Simulation summary

orthorhombic iron copper silicide (FeCuSi) in Cmcm, no. 63 by r2SCAN meta-GGA -> cell volume per atom 12 Å3/atom
Sr4Ni3As in Pmm2, on the lattice of Sr4Ni3P by DFT (PBEsol) -> D(E) averaged from about 0.2 eV below to about 0.2 eV above E<sub>F</sub> 0.613 states/eV per atom
Tl2Ni3Se4 in Fmmm, +2.4% shear strain between [010] and [100] by r2SCAN meta-GGA -> E(ε) − E(0) 0.582 meV atom⁻¹, tangential stress 0.344 GPa
rhombohedral ordered Sr<sub>1.5</sub>Ca<sub>2.5</sub>NiS<sub>6</sub> in R32, no. 155, -1.6% biaxial strain in the (11-20) plane by TPSS -> calculated minimum direct band gap 0.378 eV
cubic intermetallic NbCoCu<sub>4</sub> in F-43m, no. 216 by BEEF-vdW -> cell volume per atom 13 Å3/atom
Sr3Sc3Ge2NbO14 in P321 by r2SCAN meta-GGA -> ΔH<sub>f</sub> -3.1 eV/atom
monoclinic ordered FeSi<sub>0.25</sub>Ge<sub>0.75</sub> in Cm, no. 8, spins ferromagnetic by r2SCAN meta-GGA -> calculated band gap E<sub>g</sub> 0.0 eV
rhombohedral MnAl<sub>2</sub>GeO<sub>6</sub> in R3, no. 146 by DFT (PBEsol) -> stiffness matrix element C44 88.54 GPa, maximum atom-resolved spin moment 4.127 μB, ν<sub>VRH</sub> 0.289, polycrystalline longitudinal elastic wave velocity v<sub>l</sub> 8.423 km/s, isotropic aggregate V<sub>S</sub> 4.588 km/s, θ<sub>D</sub> from the mean sound velocity 723.0 K
ScPd2Sb in Fm-3m by r2SCAN meta-GGA -> D(E) averaged from about 0.2 eV below to about 0.2 eV above E<sub>F</sub> 0.307 states/eV per atom, average Fermi velocity 4.856 10⁵ m/s
trigonal silver indium ditelluride in P3m1, no. 156, +0.8% biaxial strain in the (0001) plane by DFT (PBEsol) -> out-of-plane strain normal to (0001) -0.626 %
tetragonal strontium scandium oxide (Sr<sub>3</sub>Sc<sub>2</sub>O<sub>7</sub>) in I4/mmm, no. 139, -0.75% biaxial strain in the (001) plane by SOGGA -> cell volume per atom 14 Å3/atom
triclinic C<sub>5</sub>H<sub>4</sub>N<sub>2</sub>O<sub>3</sub>Se<sub>2</sub> in P-1, no. 2, at 1.5 GPa by r2SCAN+D3(BJ) -> cell volume per atom 11 Å3/atom
hexagonal tungsten disulphide in P-6m2, no. 187 by GFN1-xTB (tight binding) (remark: doubtful: it relaxed to a cell whose proportions differ from the given one's by over 8%) -> calculated minimum direct band gap 2.212 eV [measured: WS2 (P63/mmc): smallest direct gap = 2.0 eV (300 K, A exciton transition energy, exciton binding not added)]
tetragonal ordered SrZn<sub>2</sub>Sn<sub>0.25</sub>Ge<sub>0.25</sub>Si<sub>1.5</sub> in I-42m, no. 121, at 7.5 GPa by MS-B86bl -> D(E) averaged from about 0.4 eV below to about 0.4 eV above E<sub>F</sub> 0.163 states/eV per atom
cubic cobalt copper selenide (Co<sub>4</sub>CuSe<sub>8</sub>) in F-43m, no. 216, +2.4% uniaxial strain along [001] by vdW-DF3-opt1 -> D(E) averaged from about 0.4 eV below to about 0.4 eV above E<sub>F</sub> 0.545 states/eV per atom, E(ε) − E(0) 1.733 meV atom⁻¹, uniaxial tensile stress (negative in compression) 1.474 GPa
monoclinic chromium carbide (Cr<sub>6</sub>C<sub>5</sub>) in C2/m, no. 12 by DFT (PBEsol) -> cell volume per atom 9 Å3/atom
cubic silicon monoselenide in F-43m, no. 216 by r2SCAN meta-GGA -> D(E) averaged from about 0.2 eV below to about 0.2 eV above E<sub>F</sub> 0.384 states/eV per atom, average Fermi velocity 5.804 10⁵ m/s
rhombohedral intermetallic CoAgCu<sub>3</sub> in R3m, no. 160, -3% biaxial strain in the (0001) plane, other dimensions held by vdW-DF-C09 -> D(E) averaged from about 0.2 eV below to about 0.2 eV above E<sub>F</sub> 0.570 states/eV per atom, spin polarization around the Fermi energy -44.91 %, maximum atom-resolved spin moment 1.466 μB
KPbBr3 in R-3c by HSE06 hybrid DFT -> calculated minimum direct band gap 3.020 eV
anti-K2NiF4-type K<sub>4</sub>OBr<sub>2</sub>, +2% uniaxial strain along [110] by vdW-DF-cx -> calculated minimum direct band gap 1.135 eV
tetragonal sodium cadmium silicide (NaCdSi) in P4/nmm, no. 129 by DFT (PBEsol) -> ΔH<sub>f</sub> 0.1 eV/atom
rhombohedral ordered Ba<sub>0.5</sub>Sr<sub>0.5</sub>F in R-3m, no. 166 by DFT (PBEsol) -> cell volume per atom 27 Å3/atom
monoclinic barium tin telluride (Ba<sub>2</sub>SnTe<sub>3</sub>) in C2/c, no. 15, +1.5% biaxial strain in the (001) plane by DFT (PBEsol) -> directional harmonic mean hole mass ⟨1/m<sub>h</sub>*⟩⁻¹ 0.945 m₀, E(ε) − E(0) 3.047 meV atom⁻¹, mean in-plane stress (negative in compression) 0.856 GPa
orthorhombic sulphur in C222<sub>1</sub>, no. 20 by HSE06+D3(BJ) -> electron effective mass m* 0.74 m₀